- hydroxylated anatase TiO2(001), with 4.7 terminal OH per nm², after replacing 3.1 OH per nm² by Br, 1.28 nm² cell: HSE06//r2SCAN+rVV10 shift of the vacuum level from the unmodified surface (against the potential deep in the slab) 0.55 eV
- Si(111), with one H on each top Si atom, after adsorbing 3.5 HF per nm², 1.15 nm² cell: HSE06//r2SCAN+rVV10 (remark: a rebuilt layer, which a real surface needn't reach; r2SCAN+rVV10 missed its lab check on level shifts) shift of the vacuum level from the unmodified surface (against the potential deep in the slab) 0.53 eV
- initially bare Ge(100), with buckled dimers (p(2×2)), after adsorbing 3.1 O per nm², 1.28 nm² cell: RPBE//r2SCAN+rVV10 (remark: a rebuilt layer, which a real surface needn't reach; r2SCAN+rVV10 missed its lab check on level shifts) shift of the vacuum level from the unmodified surface (against the potential deep in the slab) 0.07 eV
- initially bare InP(110), after adsorbing 4.1 H per nm², 1.47 nm² cell: HSE06//r2SCAN+rVV10 (remark: r2SCAN+rVV10 missed its lab check on level shifts) shift of the vacuum level from the unmodified surface (against the potential deep in the slab) -0.11 eV
- slab of AlN(0001) passivated with NH2 on ¾ of its uppermost Al atoms and NH3 on the remaining ¼, after one-for-one replacement of NH2 by Br to a coverage of 3.0 Br/nm², 1.00 nm² cell: r2SCAN+rVV10 (remark: a rebuilt layer, which a real surface needn't reach; the polar slab has an unscreened field) shift of the vacuum level from the unmodified surface (against the potential deep in the slab) 1.63 eV
- initially clean, siloxane-terminated α-quartz SiO2(0001) surface after adsorption of 4.9 HCl molecules per nm², 1.44 nm² cell: HSE06//r2SCAN+rVV10 (remark: a rebuilt layer, which a real surface needn't reach) shift of the vacuum level from the unmodified surface (against the potential deep in the slab) -0.69 eV
- restructured, hydroxylated h-La2O3(0001) surface bearing OH, after uptake of 6.7 HCl molecules per nm², 1.20 nm² cell: rev-vdW-DF2//r2SCAN+rVV10 (remark: a rebuilt layer, which a real surface needn't reach) shift of the vacuum level from the unmodified surface (against the potential deep in the slab) 1.63 eV
- initially bare amorphous InGaZnO4, after replacing 6.0 O per nm² by S, 1.16 nm² cell: RPBE//r2SCAN+rVV10 (remark: a rebuilt layer, which a real surface needn't reach; one patch of a glass that a learned potential made) shift of the vacuum level from the unmodified surface (against the potential deep in the slab) -0.03 eV
- initially clean GaN(10-10) with 1.0 adsorbed HF molecules per nm², 0.99 nm² cell: r2SCAN+rVV10 shift of the vacuum level from the unmodified surface (against the potential deep in the slab) 0.45 eV
- initially clean MgO(100) with 11.4 adsorbed HCl molecules per nm², 1.41 nm² cell: r2SCAN+rVV10 (remark: a rebuilt layer, which a real surface needn't reach) shift of the vacuum level from the unmodified surface (against the potential deep in the slab) 2.97 eV
- initially unmodified, bare monoclinic ZrO2(-111) in which 1.5 O per square nanometre have each given way to 2 F, 1.33 nm² cell: HSE06//r2SCAN+rVV10 shift of the vacuum level from the unmodified surface (against the potential deep in the slab) 0.14 eV
- a rearranged form of bare β-Si3N4(0001), after replacing 1.3 N per nm² by 3 F each, 1.50 nm² cell: RPBE//r2SCAN+rVV10 (remark: a rebuilt layer, which a real surface needn't reach) shift of the vacuum level from the unmodified surface (against the potential deep in the slab) 0.51 eV